Simulation summary

freestanding anatase (I41/amd) TiO2 (100) slab with 8 cation layers, pristine surfaces, ε_biaxial = -2%
functional: one-shot HSE06 on r²SCAN+rVV10 orbitals and geometries
remark: not checked against measurements; the k-mesh can miss a band edge
two-surface average ionization energy (IE): 8.07 eV

isolated system of one neutral manganese atom and one neutral nickel atom, lowest electronic state found, relative to the separated-atom limit
functional: scalar-relativistic PBE0
remark: not checked against measurements
V(r = 0.6 Å): 581.7 eV
V(r = 0.7 Å): 320.0 eV
V(r = 0.8 Å): 186.0 eV
V(r = 0.9 Å): 110.3 eV
V(r = 1 Å): 65.64 eV
V(r = 1.1 Å): 39.54 eV

freestanding (101)-oriented tetragonal HfO2 (P42/nmc) thin film with a thickness of 5 cation layers, O exchanged for NH on both surfaces at 4 per 45 Å² each, indexed to lattice parameters 3.6, 3.6 and 5.2 Å
functional: r²SCAN+rVV10
remark: not checked against measurements; it may have no barrier to the lower form; only metastable
layer-averaged cation Bader charge (cation layer 1 from the surface, mean of top and bottom): 2.59 e
layer-averaged cation Bader charge (cation layer 2 from the surface, mean of top and bottom): 2.68 e
layer-averaged cation Bader charge (cation layer 3 from the surface, mean of top and bottom): 2.68 e

EtSH adsorbed on bare β-Mo2N(001), coverage 0.69 per nm², reacted: split into C2H5S (on Mo) and H (on Mo), 1 S-H bond opened
functional: rev-vdW-DF2
remark: the same calculation in r2SCAN+rVV10 missed its lab check; the surface is metastable, as it has a lower form; other products may be lower
ΔE_ads, reactive, from the gas phase (exothermic < 0): -2.84 eV